DFT results

SrSeF6 (R-3m) by r²SCAN → zz component of the F electric-field-gradient tensor in its principal axis system 12.8 ×10²¹ V/m², EFG asymmetry parameter η at the F site 0.36
hexagonal Sn$_6$SiO$_8$ (P6$_3$mc) by r²SCAN+SOC → hole-band spin splitting 0.00 meV, spin-splitting energy ΔE (CB) 0.00 meV
Ba4Y2Cu6NiO15 (Cm) by r²SCAN+U → normalized volume derivative of the magnetic moment, (V/M)(dM/dV) 0.47, bulk modulus of elasticity 121 GPa
monoclinic Tl$_2$VI$_4$Br$_2$ (C2/m) by r²SCAN+U+rVV10 → formation enthalpy -0.64 eV atom⁻¹
Li3CeSc2Se6 (C2/m) by r²SCAN → zz component of the Sc electric-field-gradient tensor in its principal axis system -0.133 ×10²¹ V/m², EFG asymmetry parameter η at the Sc site 0.64, absolute value of eQV_zz/h at the scandium nucleus 0.710 MHz, highest zero-field quadrupole resonance frequency of the Sc nuclei 0.146 MHz
Ta4NbRu (Cmmm) by r²SCAN → elastic constant C$_{11}$ 327 GPa, elastic constant C$_{12}$ 155 GPa, elastic constant C$_{13}$ 187 GPa, elastic constant C$_{22}$ 353 GPa, elastic constant C$_{23}$ 153 GPa, elastic constant C$_{33}$ 340 GPa
Y2Sc2Sn2C (I4/mmm) by r²SCAN → Y 4d orbital occupancy per atom 1.9, centroid of the occupied Y 4d PDOS (E$_F$ = 0) -2.48 eV, Sc 3d orbital occupancy per atom 1.8, centroid of the occupied Sc 3d PDOS (E$_F$ = 0) -2.43 eV, Sn 5s orbital occupancy per atom 1.4, centroid of the occupied Sn 5s PDOS (E$_F$ = 0) -7.64 eV
cubic CaSc$_6$Se$_8$ (Fm$\bar{3}$m) by r²SCAN → zz component of the Ca electric-field-gradient tensor in its principal axis system 0.00 ×10²¹ V/m², zz component of the Sc electric-field-gradient tensor in its principal axis system -0.31 ×10²¹ V/m², EFG asymmetry parameter η at the Sc site 0.06, absolute value of eQV_zz/h at the scandium nucleus 1.67 MHz, highest zero-field quadrupole resonance frequency of the Sc nuclei 0.358 MHz
tetragonal LaCoPN (P4/nmm) by r²SCAN → unscreened free-carrier plasma energy ħω_p 3.55 eV, minimum Drude plasma frequency over polarization directions 2.94 eV, lowest bulk plasmon energy 15.51 eV, fraction of incident sunlight absorbed by an opaque specimen 64 %, daylight transmission at 10 nm thickness 51 %, hyperbolic spectral bandwidth Δ(ħω) 0.00 eV
Zr2B (Cmcm) by r²SCAN → zz component of the B electric-field-gradient tensor in its principal axis system 0.24 ×10²¹ V/m², EFG asymmetry parameter η at the B site 0.78, absolute value of eQV_zz/h at the boron nucleus 0.234 MHz, highest zero-field quadrupole resonance frequency of the B nuclei 0.128 MHz
monoclinic Na$_2$Ag$_2$NpTe$_4$ (C2/m) by HSE → calculated band-gap energy 0.58 eV
cubic PdRh$_2$S$_4$ (Fd$\bar{3}$m) by r²SCAN → nearest-neighbour bond length d(Pd–S) 2.34 Å, nearest-neighbour bond length d(Rh–S) 2.37 Å